{"formula": "trigonal CaAgI3", "sg": "P-3m1", "xc": "r2SCAN+rVV10", "net magnetic moment μ [μ_B/atom]": 0.0}
{"formula": "RbK2As", "sg": "Fm-3m", "xc": "r²SCAN", "net magnetic moment μ [μ_B/atom]": 0.0}
{"formula": "K3NiO3", "sg": "C2/m", "xc": "r2SCAN+rVV10", "net magnetic moment μ [μ_B/atom]": 0.0}
{"formula": "tetragonal EuRe2Al4", "sg": "I4/mmm", "xc": "r²SCAN", "net magnetic moment μ [μ_B/atom]": 1.0}